Formula & System & Theory & Remark & IR intensity per cell with the field normal to the surface [km/mol] \\
\hline
α-cristobalite SiO2(101) slab bearing 4.9 single silanols (≡Si-OH) per square nanometer of surface & band of the torsion of OH bonded to Si (the 3rd highest in wavenumber of 3 such; one mode per cell) at the reacting site after the step O-H* + SiMe2(NMe2)2 → O-SiMe(NMe2)2* + CH4, 1.6 nm² cell & DFT-PBEsol & not checked against measurements; the product may have lower forms; less sure, as it couples to atoms that were held & 7.2 \\
Si(100)-(2×1), with one H on each dimer atom & band of the wag of CH2 bonded to C and N (mixed with the umbrella of CH3 bonded to C; one mode per cell) at the reacting site after the step Si-H* + Hf(NEtMe)4 → Si-NEtMe* + HfH(NEtMe)3, 1.2 nm² cell & rev-vdW-DF2 & not checked against measurements; the product may have lower forms & 4.5 \\